r²SCAN gives the N(O)-Al(Y) complex in cubic yttrium sesquioxide (charge +3, C1 symmetry, local vibrational mode: the 6th highest of 6) (remark: may lie within the host's longitudinal optical band) an angular deviation from ⟨111⟩ of the motion of the nitrogen atom in the defect of 5 °.